- Ca2CuNi3 (space group No. 166): r2SCAN meta-GGA plasma energy 3.6 eV, root mean square Fermi speed 0.33 ×10⁶ m/s, states of both spins at Fermi level 0.72 per eV per atom, electron phonon coupling lambda 0.25, transport electron phonon coupling 0.26, phonon energy below which half of the transport coupling lies 18 meV
- BaEr2NiO5 (space group No. 71): r2SCAN+U vibrational free energy (50 K) 52 meV/atom, vibrational free energy (100 K) 50 meV/atom, vibrational free energy (200 K) 37 meV/atom, vibrational free energy (298 K) 15 meV/atom, vibrational free energy (600 K) -90 meV/atom, vibrational free energy (1000 K) -286 meV/atom